We ran GGA-PBE on tetragonal Ni2GaAl (No. 123) (+1% biaxial strain in the (110) plane) and found that its atomic volume is 12.3 Å³ per atom.